- tetragonal BaTiO<sub>3</sub>, sodium at an interstitial site: r2SCAN (remark: the perfect host is probably unstable at 0 K) d<sub>NN</sub>(Na–O) at q = +1 2.06 Å